DFT results

## Cu-Ga-Al compound Cu7GaAl4 (P-1)
r2SCAN results
electrons per atom (filled shells, Cu 3d): 9.7
band centre from the Fermi level (filled shells, Cu 3d): -3.86 eV
electrons per atom (filled shells, Ga 4s): 1.2
band centre from the Fermi level (filled shells, Ga 4s): -7.46 eV
electrons per atom (filled shells, Ga 4p): 2.8
band centre from the Fermi level (filled shells, Ga 4p): -4.29 eV

## AmPN3 (C2221)
r2SCAN results
electrons per atom (filled shells, Am 6d): 1.4
band centre from the Fermi level (filled shells, Am 6d): -3.78 eV
electrons per atom (filled shells, Am 5f): 6.1
band centre from the Fermi level (filled shells, Am 5f): -1.42 eV
electrons per atom (filled shells, P 3p): 1.3
band centre from the Fermi level (filled shells, P 3p): -6.36 eV

## francium sodium iodide Fr5NaI6 (C2/m)
r²SCAN+rVV10 results
electrons per atom (filled shells, I 5p): 5.7
band centre from the valence band top (filled shells, I 5p): -0.41 eV

## LaNb2O6Cl (Pnma)
r2SCAN results
electrons per atom (filled shells, O 2p): 4.8
band centre from the valence band top (filled shells, O 2p): -2.11 eV
electrons per atom (filled shells, Cl 3p): 5.4
band centre from the valence band top (filled shells, Cl 3p): -0.96 eV

## strontium nickel palladium oxide SrNiPdO4 (Imma)
r²SCAN+U results
electrons per atom (filled shells, Ni 3d): 8.2
band centre from the valence band top (filled shells, Ni 3d): -3.30 eV
electrons per atom (filled shells, Pd 4d): 7.9
band centre from the valence band top (filled shells, Pd 4d): -4.41 eV
electrons per atom (filled shells, O 2p): 5.0
band centre from the valence band top (filled shells, O 2p): -3.43 eV

## SrCaCuGe2Si (Fmmm)
r2SCAN results
electrons per atom (filled shells, Cu 3d): 9.8
band centre from the Fermi level (filled shells, Cu 3d): -3.43 eV
electrons per atom (filled shells, Ge 4s): 1.5
band centre from the Fermi level (filled shells, Ge 4s): -8.86 eV
electrons per atom (filled shells, Ge 4p): 3.5
band centre from the Fermi level (filled shells, Ge 4p): -2.75 eV

## La6As3Se2S (C2/m)
r²SCAN+rVV10 results
electrons per atom (filled shells, La 5d): 2.0
electrons per atom (filled shells, La 4f): 0.2
band centre from the Fermi level (filled shells, La 4f): -2.36 eV
electrons per atom (filled shells, As 4s): 1.5
band centre from the Fermi level (filled shells, As 4s): -10.56 eV
electrons per atom (filled shells, As 4p): 3.7

## TaIrSe4 (Pmn21)
r²SCAN+rVV10 results
electrons per atom (filled shells, Ir 5d): 7.6
band centre from the valence band top (filled shells, Ir 5d): -3.42 eV
electrons per atom (filled shells, Ta 5d): 3.8
electrons per atom (filled shells, Se 4p): 4.3
band centre from the valence band top (filled shells, Se 4p): -3.42 eV

## Y-Rh-Al compound Y2Rh3Al5 (Cmc21)
r2SCAN results
electrons per atom (filled shells, Y 4d): 2.1
band centre from the Fermi level (filled shells, Y 4d): -2.60 eV
electrons per atom (filled shells, Rh 4d): 8.5
band centre from the Fermi level (filled shells, Rh 4d): -2.75 eV
electrons per atom (filled shells, Al 3p): 2.0
band centre from the Fermi level (filled shells, Al 3p): -3.09 eV

## BaCe2NpN5 (Immm)
r2SCAN results
electrons per atom (filled shells, Np 6d): 1.8
band centre from the valence band top (filled shells, Np 6d): -3.95 eV
electrons per atom (filled shells, Np 5f): 3.8
band centre from the valence band top (filled shells, Np 5f): -2.16 eV
electrons per atom (filled shells, N 2p): 3.8
band centre from the valence band top (filled shells, N 2p): -2.86 eV

## barium lanthanum iron oxide Ba2LaFeO6 (Fm-3m)
r²SCAN+U results
electrons per atom (filled shells, Ba 5p): 5.9
band centre from the valence band top (filled shells, Ba 5p): -10.89 eV
electrons per atom (filled shells, La 5d): 1.4
band centre from the valence band top (filled shells, La 5d): -2.51 eV
electrons per atom (filled shells, La 4f): 0.3
band centre from the valence band top (filled shells, La 4f): -1.46 eV

## Sr-Pt-Ag compound Sr3PtAg (Cmmm)
r2SCAN results
electrons per atom (filled shells, Pt 5d): 9.6
band centre from the Fermi level (filled shells, Pt 5d): -2.84 eV
electrons per atom (filled shells, Ag 4d): 9.9
band centre from the Fermi level (filled shells, Ag 4d): -4.65 eV

## La3Ni2Sn7 (Cmmm)
r2SCAN results
electrons per atom (filled shells, La 5d): 2.3
band centre from the Fermi level (filled shells, La 5d): -2.41 eV
electrons per atom (filled shells, La 4f): 0.2
band centre from the Fermi level (filled shells, La 4f): -1.42 eV
electrons per atom (filled shells, Ni 3d): 9.0
band centre from the Fermi level (filled shells, Ni 3d): -1.81 eV

## Sr2MgWO6 (I4/m)
r2SCAN results
electrons per atom (filled shells, W 5d): 3.1
band centre from the valence band top (filled shells, W 5d): -4.16 eV
electrons per atom (filled shells, O 2p): 5.1
band centre from the valence band top (filled shells, O 2p): -2.06 eV

## potassium bismuth fluoride K4BiF (Cmcm)
r²SCAN+rVV10 results
electrons per atom (filled shells, K 3p): 6.0
band centre from the valence band top (filled shells, K 3p): -15.01 eV
electrons per atom (filled shells, Bi 6s): 1.8
band centre from the valence band top (filled shells, Bi 6s): -9.13 eV
electrons per atom (filled shells, Bi 6p): 4.7
band centre from the valence band top (filled shells, Bi 6p): -0.55 eV

## SnSb4Se7 (P-3m1)
r²SCAN+rVV10 results
electrons per atom (filled shells, Se 4p): 4.4
band centre from the valence band top (filled shells, Se 4p): -3.21 eV